Crystal  Symmetry  Case  Method  Remark  Surface energy [J/m2]
monoclinic Cu2 Pd2 Sn1 (010) surface  C2/m  t_film = 8.0 Å  r2SCAN+SOC  doubtful: it includes the strain energy of another functional's geometry  1.3
hexagonal Ge1 Mn2 (10-10) surface  P-62m  t_film = 22.3 Å  GGA-PBEsol  -  2.0
NaTl2AlF6  Fm-3m  (110) surface, 8.8 Å film  r²SCAN  -  0.4
monoclinic Ba2 N3 Nb1 (001) surface  C2/c  t_film = 6.6 Å  PET-MAD-S 1.6 (machine-learned potential)  -  0.8
Ti4Fe  I4/m  (100) surface, 10.6 Å film  PET-OMat-S (machine-learned potential)  -  2.0
Pd3Au  I4/mmm  (100) surface, 3.9 Å film  MACE-MPA-0 (machine-learned potential)  -  1.3
cubic Co1 Mn1 Ru1 V1 (110) surface  F-43m  t_film = 8.2 Å  r2SCAN+rVV10  doubtful  2.8
rhombohedral Ba1 P2 Zr1 (11-20) surface  R-3m  t_film = 7.8 Å  PET-OMAD-S (machine-learned potential)  -  0.8
trigonal Bi2 O6 Zn1 (11-20) surface  P-31m  t_film = 8.2 Å  r²SCAN  -  1.0
rhombohedral Bi2 Sb1 Te1 (11-20) surface  R-3m  t_film = 11.5 Å  PET-MAD-S 1.6 (machine-learned potential)  -  0.3
tetragonal Al4 Mg5 Zn4 (101) surface  I4/m  t_film = 11.3 Å  PET-OMAD-S (machine-learned potential)  -  0.9
double perovskite Sc2MnNiO6 (010) surface  -  t_film = 8.0 Å  r²SCAN  not the ground state  1.7